Mn substituting for Al at the Σ5 (310)[001] symmetric tilt grain boundary in L12 Al3Sc, one solute atom per 1.06 nm² by RPBE (remark: not checked against measurements) → E_seg,min (from a substitutional site in bulk Al3Sc, negative if bound) -1.10 eV